Computed values

the silver gold bromide AgAuBr4 (space group I4/mcm, #140) was studied in r2SCAN, of the electrons alone, at long wavelengths, where its birefringence equals 0.398 and its refractive index equals 2.783.

the rubidium thallium chromium oxide RbTl2Cr3O12 (space group C2/m, #12) was studied in DD-r2SCANH with spin-orbit coupling, where its calculated band gap equals 3.8 eV.

the radium beryllium nitride RaBe2N2 (space group I4/mcm, #140) was studied in r²SCAN, where its density equals 6.34 g/cm³, its energy above competing phases equals -89 meV/atom and its cohesive energy equals 4.77 eV/atom.

Within r2SCAN+rVV10, averaged at 300 K, Ca3Ga2As4 (space group C2/c) is found to have a mean hole mass of 0.29 mₑ.